Simulation summary

At the DD-PBE0 on HSE06 geometries level, nitrogen at the oxygen position complexed with tantalum at the hafnium position in baddeleyite-type HfO$_{2}$ (charge +1, spin 1/2, on the O site with 3 Hf at a mean 2.08 Å, about C1 symmetry, nucleus: O with 3 Hf at 2.03 to 2.16 Å, 2.8 Å from the atom with the most spin) (remark: this charge is never the stable one) shows an isotropic part of the ¹⁷O hyperfine tensor of -9.37 MHz, a uniaxial hyperfine constant b of the oxygen-17 nucleus (A∥ = a + 2b) of -4.94 MHz, a nuclear quadrupole coupling constant of ¹⁷O of 0.87 MHz and a local spin population from Voronoi analysis of 0.029 electrons.
At the r2SCAN on HSE06 geometries level, fluorine at the oxygen position complexed with gallium at the aluminum position in α-Al$_{2}$O$_{3}$ (charge 0, spin 1/2, about C1 symmetry, nucleus: O with 3 Al at 1.82 to 1.94 Å and 1 Ga at 1.93 Å, 1.93 Å from the atom with the most spin) (remark: this charge is never the stable one; in a test radical the isotropic part was over 25% off the all-electron value) shows an isotropic part of the ¹⁷O hyperfine tensor of -107 MHz and a uniaxial hyperfine constant b of the oxygen-17 nucleus (A∥ = a + 2b) of -13.6 MHz.
According to r2SCAN on HSE06 geometries, scandium at the zirconium position complexed with tantalum at the zirconium position in m-ZrO$_{2}$ (charge +1, spin 1/2, about C1 symmetry, nucleus: O with 1 Sc at 2.14 Å and 2 Zr at 2.20 to 2.26 Å, with the most spin) (remark: in a test radical the isotropic part was over 25% off the all-electron value) has an isotropic part of the ¹⁷O hyperfine tensor of -82.8 MHz and a uniaxial hyperfine constant b of the oxygen-17 nucleus (A∥ = a + 2b) of -107 MHz.